Simulation summary

Tl8USe6 (R-3) by r²SCAN+rVV10 -> nearest-neighbour bond length d(U–Se) 2.86 angstrom, nearest-neighbour bond length d(Tl–Se) 2.95 angstrom
Ca3ZnAl3Si2 (P-62m, hexagonal) by r2SCAN meta-GGA -> interband part of Im ε(ω) at a photon energy of 3 eV 18, interband part of Im ε(ω) at a photon energy of 5 eV 5.4
PdIn2 (Fm-3m, cubic) by r2SCAN meta-GGA -> mean Bader effective charge Q_B of Pd -0.93 e, mean Bader effective charge Q_B of In 0.46 e
RbLiMn2I8 (P-3) by r²SCAN+U+rVV10 -> nearest-neighbour bond length d(Mn–I) 2.66 angstrom, nearest-neighbour bond length d(Li–I) 2.91 angstrom, nearest-neighbour bond length d(Rb–I) 4.09 angstrom